Simulation summary

Compound & Symmetry & System & Theory & Remark & Result & measured \\
\hline
Heusler Co2MnGa & - & (111) plane strained biaxially by +2%, remaining dimensions unchanged & WC & - & magnetization M 1.03 Bohr magnetons per atom & unstrained Co2MnGa (L21, Fm-3m): saturation moment per atom 1.01 μB (spontaneous magnetisation at 4.2 or 5 K) \\
AgRhS2 & #166 & - & HSE06 & - & computed minimum direct band gap 2.232 eV & - \\
GaAl2BAs4 & R3m & - & PBEsol & - & C33 179.6 GPa; C44 40.17 GPa; ν_VRH 0.258; empirical Vickers hardness estimate 6.870 GPa; aggregate compressional wave velocity VP 5.629 km/s; polycrystalline transverse sound velocity 3.215 km/s & - \\
PNO & I212121 & - & r2SCAN & without LO-TO splitting & highest optical phonon frequency at Γ 1283 1/cm & - \\